Crystal	Symmetry	Theory	Net magnetic moment [μB/atom]
SbB3O6	C2	r2SCAN meta-GGA	0.00
Pt5InP	P4/mmm	r2SCAN meta-GGA	0.00